First-principles data

Compound & Symmetry & System & Functional & Mean atomic volume [Å3/atom] \\
\hline
MgCd2S3 & P63mc & +2% biaxial strain in the (10-10) plane & GGA-PBE & 25.6 \\
Ag4SrP2 & R-3m & - & DFT-LDA & 18.4 \\
C₃Si & R3m, No. 160 & - & GGA-PBE & 8.2 \\
NiZr2O5 & Cmcm & - & PBE+U & 13.7 \\